| Crystal | System | Theory | Remark | Mean reaction energy (from zero up to this coverage) [eV] |
|---|---|---|---|---|
| surface obtained from hydroxylated MgO(111) (13.1 bridging OH per nm²) by 6.6 OH-to-Br substitutions per nm² | reaction OH(surface) + 1/2 Br2(g) → Br(surface) + 1/2 O2(g) + 1/2 H2(g), A = 0.92 nm² per surface cell | RPBE//r2SCAN+rVV10 | not checked against measurements; a rebuilt layer, which a real surface needn't reach | 2.08 |